DFT results

| formula | symmetry | theory | result |
|---|---|---|---|
| Sc5RuZn4 | P4/mmm, #123 | r²SCAN | number of electrons in occupied 3d states per Sc atom 2.1; band center ε_3d − EF of occupied Sc states -1.65 eV; number of electrons in occupied 4d states per Ru atom 7.6; band center ε_4d − EF of occupied Ru states -2.02 eV; number of electrons in occupied 3d states per Zn atom 9.9; band center ε_3d − EF of occupied Zn states -7.23 eV |
| Zr2Pd2Zn | P4/mbm, #127 | r²SCAN | average Bader charge of Zr 1.62 e; average Bader charge of Pd -1.48 e; average Bader charge of Zn -0.28 e |
| CmVO3 | Pnma | r2SCAN+U | electron effective mass m* 3.50 m0 |
| NaNpS2 | I41/amd, #141 | r²SCAN | Np–S nearest-neighbor distance 2.81 Å; Na–S nearest-neighbor distance 2.84 Å |